{"formula": "aqueous cleavage of the Ga-O bond of Ga(OH)2(H2O)-OIn(OH)2(H2O) (a cluster model of an oxide of In, Ga, Zn or Sn, such as IGZO or ITO) by oxalic acid", "case": "3 further explicit waters, etchant at 1 mol/L, a path on which the metal first binds the new group", "xc": "PBE0-D3(BJ)/SMD//B3LYP-D4", "remark": "this method missed its lab check; the metal has fewer neighbors than in many solids, so may react far more easily than its film; the metal may hold too few waters; ωB97M-V's barriers on metals are below measured ones; forms with a further bridge, which can be much lower, were left out", "maximum Gibbs energy rise from the reactants or any minimum to a later transition state at 25 °C [kJ/mol]": 55.9, "log10 of the pseudo-first-order Eyring rate constant per bond in s⁻¹ at 25 °C and 1 mol/L etchant": 3.0}
{"formula": "the gas-phase dissociative electron attachment e⁻ + SnOI2 → SnI2⁻ + O", "xc": "B2GP-PLYP-D3(BJ)//ωB97X-D3(BJ)", "remark": "not checked against measurements", "0 K thermochemical threshold energy [eV]": 0.71}
{"formula": "CH₃C(O)CHC(CH₂)O adsorbed on the Rh(111) surface precovered with 2.5 × 10^14 I atoms/cm²", "case": "1.57 nm² cell", "xc": "RPBE//rev-vdW-DF2", "remark": "the same calculation in rev-vdW-DF2 missed its lab check on clean surfaces", "reaction energy to form it from the gases CH₄, H₂O and H₂ [eV]": 7.08}
{"formula": "rhombohedral ordered PbZr₀.₅Ti₀.₅O₃", "sg": "R3m", "case": "H interstitial defect", "xc": "DD-RSH-CAM", "remark": "a lower state may be missing; this method missed its lab check on levels", "zero-phonon line for hole capture in charge state 0 [eV]": 3.26, "lattice relaxation energy for hole capture by the 0 charge state [eV]": 1.06, "⟨ħω⟩ (h⁺ capture, initial q = 0) [meV]": 81, "lower limit on the Huang–Rhys factor for hole capture by a center of charge 0": 13.1, "classical NMP hole-capture barrier (initial charge state 0) [eV]": 1.14, "emission peak energy for radiative hole capture in charge state 0 [eV]": 2.20}
{"formula": "cleavage of the Si–N bond of the silicon nitride cluster model Si(NH₂)₂F-NHSiH₃ by H₃PO₄ in aqueous solution", "case": "3 further explicit waters, etchant at 1 mol/L, associative path", "xc": "ωB97M-V/SMD//B3LYP-D4", "remark": "this method missed its lab check", "E_el(INT3, adduct) − E_el(separated reactants) [kJ/mol]": -145.7, "electronic energy of the fourth transition state relative to the separated reactants (3 H transfers) [kJ/mol]": -131.4, "electronic energy change from the separate reactants to the fourth intermediate (adduct) [kJ/mol]": -194.2, "relative electronic energy of the Si–N bond-breaking transition state TS5 (separated reactants as zero) [kJ/mol]": -151.5, "electronic energy of the post-reactive complex measured from the reactants at infinite separation [kJ/mol]": -176.6}
{"formula": "Ta-terminated rock-salt TaN(111) / L12 Al3Sc(111) junction", "case": "listed from the bottom up, matched at 13:4 surface cells, strained by up to 1.6%, each crystal's close-packed rows turned from the last one's by 14°", "xc": "r2SCAN meta-GGA", "remark": "an idealized interface", "net areal charge density σ_Bader of the lower TaN [e/nm²]": -2.5, "net Bader charge per unit area of the upper Al₃Sc [e/nm²]": 2.5}
{"formula": "reduced-density amorphous InGaZnO₄ (ρ = 4.75 g cm⁻³)", "case": "O atom (bonded to 2 In and 1 Ga; 3.48 Å from the defect) at interstitial H (charge -1; as H on metal; nearest metals In at 1.8 Å, Ga at 2.8 Å, In at 3.1 Å, In at 3.1 Å and Zn at 3.2 Å)", "xc": "LAK on r2SCAN geometries", "remark": "such values missed their lab check; a learned potential made the glass; usually not the lowest form at this charge", "oxygen-17 quadrupolar coupling C_Q [MHz]": 2.86}
{"formula": "elementary step cyclo[CH(SiH₃)CHCHCHCH]_ads → cyclo[CH(SiH₂)CHCHCHCH]_ads + H_ads at the Si-terminated Mo₃Si(110) surface", "xc": "RPBE//rev-vdW-DF2", "remark": "the top lies below the separated reactants or products", "forward activation barrier from the adsorbed reactant [eV]": 0.13, "apparent activation energy relative to the gas-phase reactant [eV]": -0.51}
{"formula": "gaseous TiCl3(OtBu)", "case": "name: (tert-butoxo)trichlorotitanium", "xc": "ωB97M-V without VV10//ωB97X-D3(BJ)", "electric dipole moment [D]": 4.41}
{"formula": "ZrF₄ + AlCl₃ → ZrClF₃ + AlCl₂F (gas-phase ligand exchange)", "xc": "ωB97X-D3(BJ)", "Zr–F bond distance (reacting bond, first reactant) [angstrom]": 1.90, "MBO of the reacting Zr–F bond in reactant 1": 0.92, "Hirshfeld partial charge on the Zr atom of the first reactant [e]": 1.06, "second reactant's reacting Al–Cl bond length [angstrom]": 2.07, "Mayer bond order of the second reactant's reacting aluminum–chlorine bond": 1.27, "charge on the aluminum centre in the second reactant by Hirshfeld partitioning [e]": 0.54}
{"formula": "atomic H adsorbed on hydroxylated rutile SnO2(110), with 4.7 terminal OH and 4.7 bridging OH per nm²", "case": "coverage 0.78 per nm²", "xc": "r2SCAN+rVV10", "remark": "a self-trapped state could be lower; the gap nearly closes, so it's sensitive to the cell and method; a bond of the surface opens", "shortest H_ads–O_surf bond distance [angstrom]": 0.97}
{"formula": "adsorbate-free Mo(110)", "case": "N atom (bonded to 2 C and Si, and to Mo of the surface; one of 2 alike) of intact adsorbed SiMe2(NMe2)2, coverage 0.89 per nm²", "xc": "r2SCAN ΔSCF on r2SCAN+rVV10 geometries", "remark": "its lab check passed, but had no case like this; at best metastable, as a reacted form is lower", "N 1s core-level binding energy (CLBE, Fermi-level reference, aligned to one measured peak) [eV]": 399.91}
{"formula": "HF/Si(100) at a coverage of 0.8 HF per nm² (starting from the clean p(2×2) buckled-dimer surface)", "case": "recoil ejection of SiF from the surface, kick along the outward normal to the group SiF as a whole, which has 3 Si-Si bonds to the surface and whose Si lies 1.49 Å below the highest atom, 1.18 nm² cell at 0 K, one trajectory after a recoil of 8.317 eV", "xc": "r2SCAN molecular dynamics", "normal translational energy of SiF at t = 8.8 fs [eV]": 7.40, "normal translational energy of SiF at t = 19.3 fs [eV]": 5.26, "normal translational energy of SiF at t = 31.3 fs [eV]": 3.43, "normal translational energy of SiF at t = 44.8 fs [eV]": 2.66, "normal translational energy of SiF at t = 61.3 fs [eV]": 2.02, "normal translational energy of SiF at t = 80.8 fs [eV]": 1.41}
{"formula": "single-layer MoS₂ with 11.5 adsorbed F atoms per nm²", "case": "reaction F(g) → F(surface), 1.40 nm² cell", "xc": "HSE06//r2SCAN+rVV10", "remark": "not checked against measurements; a rebuilt layer, which a real surface needn't reach; its electronic state is in doubt", "cumulative average reaction energy up to this coverage, starting from zero [eV]": -2.46}
{"formula": "clean ruthenium (0001) surface", "case": "reaction BuCHCH2 → C6H11* + H* (by C-H scission; BuCHCH2 = 1-hexene), 1.01 nm² cell", "xc": "optB88-vdW//r2SCAN+rVV10", "remark": "r2SCAN+rVV10 missed its lab check on barriers", "surface reaction barrier starting from the adsorbed state [eV]": 0.32, "transition-state energy relative to the separated reactants [eV]": -1.33}
{"formula": "isolated neutral Ar–Rb atom pair", "case": "lowest electronic state found, relative to the separate atoms", "xc": "scalar-relativistic LDA", "remark": "not checked against measurements", "energy relative to the separated atoms at R = 3 Å [eV]": 0.058, "energy relative to the separated atoms at R = 3.25 Å [eV]": -0.003, "energy relative to the separated atoms at R = 3.5 Å [eV]": -0.024}